Crystal  Space group  Method  Result
Br2 I1 In1  P1̄, No. 2  r2SCAN+rVV10  hole mass (at 5° from [01−1]) 0.86 m_e; hole mass (at 15° from [1−1−1]) 2.0 m_e; hole mass (at 17° from a) 5.8 m_e
Cs2TlIBr2  I4/mmm  r2SCAN shifted to the HSE06 gap + spin-orbit coupling  refractive index at 589 nm (across c) 2.03; refractive index at 589 nm (along c) 1.88
C₁₁H₁₄Cl₂O  P2₁, No. 4  r2SCAN+rVV10  energy of formation -0.1 eV per atom
Ag1 La6 Sn1  I4/mmm, No. 139  r2SCAN  states at the Fermi level 0.76 per eV per atom